Calculated properties

With PBEsol, we obtain for tetragonal SnInZn8Cu10 (I4/mmm, tetragonal) (remark: doubtful: the cell and its end members may not have kept one structure) an E_mix (ref. Cu5Zn4In and Cu5Zn4Sn, both P4/mmm) of -0.685 meV atom⁻¹.